Calculated properties

r²SCAN gives La2MgCSb (space group P4/mmm) an average La Bader charge of 1.46 e, an average Mg Bader charge of 1.45 e, an average C Bader charge of -2.44 e and an average Sb Bader charge of -1.92 e.
HSE gives IrCd$_{2}$Na$_{3}$O$_{6}$ (space group C2/m) a computed band gap E$_{g}$ of 1.2 eV.
r²SCAN gives Sn$_{5}$Co$_{3}$Ge (space group C2/m) a density of states at the Fermi level with spin-orbit coupling of 0.26 per eV per atom.
r²SCAN predicts that elpasolite YNaRb$_{2}$F$_{6}$ has a Pugh's ductility index (B/G) of 1.79, a v$_{l}$ of 4.32 km s⁻¹, a sound velocity v$_{T}$ (shear mode) of 2.44 km s⁻¹, an average elastic wave velocity v$_{m}$ of 2.72 km s⁻¹, a characteristic Debye temperature Θ of 313 K and a minimum lattice thermal conductivity κ$_{min}$ of 0.77 W m⁻¹ K⁻¹.
r²SCAN predicts that Mg4Rh2GaAl (space group P-6m2) has an average Mg Bader charge of 1.50 e, an average Rh Bader charge of -3.44 e, an average Ga Bader charge of -0.28 e and an average Al Bader charge of 1.17 e.
r2SCAN+rVV10 predicts that Ag2ZnI4 (space group Pmn21) has a m$_{h}$* along a of 0.79 m_e, an effective hole mass along the crystallographic c axis of 1.9 m_e and an effective hole mass parallel to b of 2.1 m_e.
r²SCAN gives IrCo$_{3}$ (space group I4/mmm) a volume-normalised absorption cross-section of a small spherical particle in water over 400–700 nm of 12 μm²/μm³ and a volume-normalised absorption cross-section of a small spherical particle in water over 700–1350 nm of 3.9 μm²/μm³.
r²SCAN gives AcSb5O12 (space group R-3m) a r²SCAN energy gap without spin-orbit interaction of 3.85 eV.
r²SCAN predicts that RuFeCaB$_{2}$ (space group I$\bar{4}$m2) has an average atomic basin volume of calcium from Bader analysis of 13.8 Å3, an average atomic basin volume of iron from Bader analysis of 12.5 Å3, an average atomic basin volume of ruthenium from Bader analysis of 18.5 Å3 and an average atomic basin volume of boron from Bader analysis of 13.6 Å3.
HSE gives Ca2CrH6 (space group Fm-3m) a computed band gap E$_{g}$ of 0.6 eV.
r²SCAN predicts that Al$_{5}$W (space group P6$_{3}$22) has an avg. Im ε$_{inter}$ for λ from 800 to 2500 nm of 18.
r2SCAN+rVV10 predicts that Ba$_{4}$Sb$_{3}$ (space group I$\bar{4}$3d) has an ε$_{2}$^inter(3 eV) of 6.2 and an ε$_{2}$^inter(5 eV) of 8.0.